Computed values

According to r²SCAN, WCa2O5 [P21/c, no. 14] has a cell volume per atom of 12.8 Å3/atom.